compound, symmetry, system, method, remark, result
Ba3O12Ta4, Im-3m, -, r2SCAN, -, density 8.33 g/cm³; energy above the lowest-energy combination of other phases 26 meV per atom; cohesive energy 7.00 eV atom⁻¹; DOS at the Fermi level 0.18 per eV per atom
BaIn2P2, P63/mmc, -, r²SCAN+rVV10, -, K_0 55 GPa
O4PbZr, Pnc2, -, HSE06, -, calculated E_g 2.94 eV
InO3Ta, C2/m, -, HSE06, -, calculated minimum direct energy gap 2.49 eV
PbTiO4, Cmmm, -, HSE06, -, calculated minimum direct energy gap 2.45 eV; density 7.37 g/cm³
Nb2MnFe3, P63/mmc, neutral Mn vacancy, r2SCAN, -, total magnetic moment change ΔM upon vacancy formation -1.92 μ_B
Ge2IrLa2, C2/m, (20-1) slab, r2SCAN, -, vacuum work function 2.84 eV
Cu3LuPt2, R3m, -, r²SCAN+rVV10, -, G-modulus 66 GPa; tensile modulus 174 GPa
Al5Mn3, I4/mmm, -, r2SCAN, -, E_form of the lowest-energy stoichiometric antisite pair 0.20 eV
Y3GaO, Cmcm, (001) surface, r²SCAN+rVV10, -, surface energy 1.34 J/m^2
Ga7Pd12Sr2, P-6, -, r2SCAN, -, density 9.03 g/cm³; energy above the lowest-energy combination of other phases 35 meV per atom; cohesive energy 4.17 eV atom⁻¹; DOS at the Fermi level 0.33 per eV per atom
BaZnS2, Pnma, -, DD-r²SCANH with spin-orbit coupling, -, minimum direct energy gap less the fundamental gap with the dielectric-dependent hybrid DD-r²SCANH 0.00 eV
Nb3S8W, R3m, (0001) slab, r²SCAN+rVV10, -, surface energy 0.20 J/m^2
Ba2Cu3, Cmcm, -, r2SCAN, -, net spin moment 0.00 μ_B/atom
AlFeGa, Pmmm, (010) slab, RPBE, -, adsorption energy of atomic hydrogen at the GGA-RPBE level -0.623 eV
Nb5P4Pd4, I4/m, -, PBEsol, -, G-modulus 84 GPa; tensile modulus 224 GPa
MgCd2Zn2S5, I-4m2, -, r2SCAN, -, volume per atom 22.4 Å^3/atom
spinel CdSe4Y2, Fd-3m, "neutral Va_Se, Se-rich", r²SCAN+rVV10, -, E_form 3.66 eV
LaMg3Ir, P21/m, -, r²SCAN+rVV10, -, G-modulus 21 GPa; tensile modulus 55 GPa
Hg2Mg3Se5, I-4m2, (001) slab, r²SCAN+rVV10, -, surface energy 0.27 J/m^2
Cs3HS2, P21/c, -, HSE06, -, calculated E_g 2.82 eV
CuIn3Sb2Te2, P-4m2, -, HSE06+D3, -, E_f -0.21 eV atom⁻¹
molybdenum iron boride, P4/mbm, (201) slab, r2SCAN, "on (201), nearest to Fe and Mo", "E_FS(H2O dissociation, adjacent fragments, r²SCAN) -1.13 eV"
CdO6PtRh2, Cmmm, -, r2SCAN, -, density 8.84 g/cm³; energy above the lowest-energy combination of other phases -3 meV per atom; cohesive energy 4.43 eV atom⁻¹; DOS at the Fermi level 0.39 per eV per atom
Co4Ga3Mn, Fmm2, -, r2SCAN, -, largest site-resolved magnetic moment 3.32 μ_B; J_s 0.00 T; magnitude of the spin polarisation of the Fermi-level density of states 0.00 %; ferromagnetic stabilization energy relative to the lowest competing magnetic order -9 meV per magnetic atom
S2Sc3Si, P-3m1, -, r2SCAN, -, weighted surface energy of the Wulff shape 0.72 J/m^2; largest {hkl} Wulff area fraction 99 %; ECS flatness 1; elongation of the Wulff shape 1.01; Wadell sphericity of the Wulff polyhedron 0.81; formation energy ΔE_f for a 5 nm crystallite -1.525 eV atom⁻¹
BaIrSi, P213, -, r2SCAN, -, density 8.11 g/cm³; energy above the lowest-energy combination of other phases 90 meV per atom; cohesive energy 5.36 eV atom⁻¹; DOS at the Fermi level 0.70 per eV per atom
NaNbO6Pr2, P21/c, -, "the study of doping limits (r²SCAN, against HSE06's band edges)", -, p-type doping limit above the VBM 1.72 eV; n-type Fermi-level pinning position below the conduction band edge 0.73 eV
GeO5Sc2, C2/c, -, r²SCAN+rVV10, -, E_f -3.17 eV atom⁻¹
Cu2KSe2, I4/mmm, -, r²SCAN+rVV10, -, elongation of the Wulff shape 1; ECS flatness 1.305; weighted surface energy of the Wulff shape 0.43 J/m^2; formation energy ΔE_f for a 5 nm crystallite -0.566 eV atom⁻¹; Wadell sphericity of the Wulff polyhedron 0.88
Cu23MnO24, P-1, -, r²SCAN+U, -, largest site-resolved magnetic moment 3.92 μ_B; J_s 0.00 T; ferromagnetic stabilization energy relative to the lowest competing magnetic order -29 meV per magnetic atom
BaLaSn, I4/mmm, -, r2SCAN, -, volume per atom 40.4 Å^3/atom